{"formula": "the aqueous reaction CH3C(O)OOH + SiF3(SiH2PH2) → CH3COOH + SiF3(OSiH2PH2)", "case": "undissociated molecules at 1 mol/L in pure water, no explicit solvent", "xc": "r2SCAN-D4/SMD//B3LYP-D4", "remark": "checked against only a few measurements", "reaction free energy at 25 °C [kJ mol⁻¹]": -522.6}
{"formula": "amorphous In-Ga-Zn oxide (In:Ga:Zn = 2:1:2)", "case": "O atom (neighbours Ga at 1.81 Å (which has 4 O), Ga at 1.83 Å (4 O), Zn at 1.93 Å (4 O); 2.66 Å from the defect) at interstitial H (charge -1; as H on metal; nearest metals In at 1.8 Å, In at 2.2 Å, Ga at 2.7 Å, Zn at 2.8 Å and Ga at 2.9 Å)", "xc": "DFT-r2SCAN", "remark": "not checked against measurements; a learned potential made the glass; usually not the lowest form at this charge; without the cell's charged background, about 0.2 eV higher per unit of positive charge; with the core hole its sign may differ", "initial-state contribution to the O 1s binding energy shift from the average over O atoms in the defect-free film [eV]": -0.14, "ΔE_B(O 1s, initial state) with respect to the same site in the defect-free cell [eV]": -0.55}
{"formula": "monoclinic Al7InN8", "sg": "Cm", "case": "Pt in an interstitial position (Pt_i), an ordered alloy, with the pure elements as reservoirs", "xc": "rev-vdW-DF2 with HSE06 band edges", "remark": "a lower state may be missing; not checked against measurements", "formation energy for E_F in the middle of the band gap [eV]": 5.79, "defect charge state q (E_F at midgap) [e]": 0.00}
{"formula": "Si DB with Si_2O backbonding near the HfSiO4/Si(001) interface", "case": "0.7 Å into the Si from interface 1, the upper (001) face of Si against HfSiO4, total charge 0, reaction: Si-H + HCl → Si-Cl + H2", "xc": "DFT-r2SCAN", "remark": "one path at one site in one model; not checked against measurements", "energy of the initial state with respect to a lone neutral passivated site and a free HCl molecule [eV]": 0.99, "E_TS − [E(neutral passivated site) + E(HCl, gas)] [eV]": 1.68, "total-energy change from separated reactants to separated products [eV]": -0.51}
{"formula": "the product complex of the gas-phase ligand exchange BBr2CH3 + Al(CH3)3 → BBr(CH3)2 + Al(CH3)2Br", "case": "singlet", "xc": "PBE0-D3(BJ)//ωB97X-D3(BJ)", "remark": "not checked against measurements", "H − H(separated reactants) at 298 K [kJ mol⁻¹]": -170.9}
{"formula": "freestanding 6-cation-layer (100) slab cleaved from bulk C2/m β-Ga2O3", "case": "indexed on a 12.2 × 3.0 × 5.8 Å cell, 2×1 cell, bare, doped with 2 Mg for Ga and 1 O vacancy per 35 Å² cell, dopants in the second cation layer", "xc": "one-shot HSE06 on r2SCAN+rVV10 orbitals and geometries", "remark": "the same calculation in r2SCAN+rVV10 missed its lab check", "E_seg, energy with the dopant at the segregated site minus that with it at the film center [eV per Mg]": -0.116}
{"formula": "an As vacancy near the interface of HfO2 on Ga-terminated GaAs(001)", "case": "1.8 Å into the GaAs from interface 1, the upper cation-terminated (001) face of GaAs against HfO2, at a site bonded to 4 Ga", "xc": "TASK", "remark": "one site in one model; the same calculation in HSE06 missed its lab check", "effective electron correlation energy, U_eff, of the defect in charge state +2 [eV]": -0.53, "effective electron correlation energy, U_eff, of the defect in charge state +1 [eV]": 1.03, "effective electron correlation energy, U_eff, of the defect in charge state 0 [eV]": 0.33}
{"formula": "non-crystalline Ga-Zn oxide of metal composition Ga:Zn = 1:5", "case": "O atom (bonded to 1 Ga and 2 Zn; to 1 Ga and 3 Zn without the defect; 1.77 Å from the defect) at an O vacancy (charge +2; the missing O was bonded to 1 Ga and 2 Zn; nearest metals Ga at 1.8 Å, Zn at 2.1 Å, Zn at 2.5 Å, Zn at 3.2 Å and Zn at 3.6 Å)", "xc": "DFT-r2SCAN", "remark": "such values missed their lab check; a learned potential made the glass", "¹⁷O quadrupolar coupling constant C_Q [MHz]": 5.88, "EFG asymmetry parameter η": 0.23}
{"formula": "the reactant complex of the gas-phase oxidative addition Ir(hfac)(CO) + HCl → IrH(hfac)Cl(CO)", "case": "singlet; hfac: hexafluoroacetylacetonate", "xc": "PW6B95-D3(BJ)//ωB97X-D3(BJ)", "remark": "not checked against measurements", "H − H(separated reactants) at 298 K [kJ mol⁻¹]": -108.8}
{"formula": "bare hexagonal La2O3(0001)", "case": "C atom (bonded to H and 2 C; one of 3 alike) of intact adsorbed pyridine, coverage 0.83 per nm²", "xc": "HSE06 ΔSCF on r2SCAN+rVV10 geometries", "remark": "its lab check passed, but had no case like this; a little less sure, as it converged slowly", "C 1s core-level binding energy (CLBE, from the surface's pre-adsorption vacuum level, aligned to one measured peak) [eV]": 290.46}
{"formula": "non-crystalline In-Ga oxide of metal composition In:Ga = 2:1", "case": "O atom (bonded to 3 In; 1.86 Å from the defect) at interstitial H (charge +1; as a hydroxyl; nearest metals Ga at 2.5 Å, In at 2.7 Å, In at 2.8 Å, Ga at 3.1 Å and In at 3.1 Å)", "xc": "DFT-r2SCAN", "remark": "such values missed their lab check; a learned potential made the glass; includes a lasting rearrangement of the glass", "¹⁷O quadrupolar coupling constant C_Q [MHz]": 2.86, "EFG asymmetry parameter η": 0.18}
{"formula": "α-quartz O2Si", "sg": "P3221", "case": "Hf-Sn pair (HfSi–SnSi), charge -1, spin 1/2, about C1 symmetry, nucleus: Si with 4 O at 1.59 to 1.64 Å, 3.03 Å from the atom with the most spin", "xc": "PBEsol on HSE06 geometries", "remark": "a lower, rearranged state exists; the isotropic part lacks core polarization", "Fermi-contact hyperfine coupling a for silicon-29 [MHz]": 4.93, "²⁹Si dipolar hyperfine coupling T (A∥ = a_iso + 2T) [MHz]": -0.55}
{"formula": "Al single adatom on one-layer WSe2, 1.5% biaxial stretch", "xc": "rev-vdW-DF2", "remark": "the same calculation in r2SCAN+rVV10 missed its lab check on barriers; the program warned about an electronic state", "activation energy for adatom hopping along the easiest direction [eV]": 0.175}
{"formula": "cubic CoSi", "sg": "P213", "case": "randomly distributed substitutional Co on Si sites, 3.1 per 100 lattice sites, or 6% of the Si sites, begun with parallel moments", "xc": "DFT-PBEsol", "mean absolute value of the on-site magnetic moments m_i [Bohr magnetons]": 0.11, "maximum absolute atomic magnetic moment [Bohr magnetons]": 1.69}
{"formula": "tetragonal (P42/nmc) ZrO2 with La on 6.25% of the cation sites and Mo on 3.12% of the cation sites", "case": "stress-free, one quasi-random Zr29La2MoO64 cell", "xc": "DFT-PBEsol", "remark": "the same calculation in r2SCAN+rVV10 missed its lab check", "energy relative to the polar orthorhombic Pca2_1 phase [meV per formula unit]": -13.6}
{"formula": "InSb (F-43m) with Bi replacing 6.25% of the Sb atoms (9.0×10²⁰ cm⁻³)", "case": "periodic array of neutral dopants, at the undoped r2SCAN+rVV10 lattice, no spin-orbit coupling", "xc": "HSE06 on r2SCAN geometries", "remark": "not checked against measurements", "Ω_cell × rms electron–dopant matrix element M_kk′ for k and k′ 0.96 Å⁻¹ apart at 0.72 eV from the band edge [eV Å³]": 29}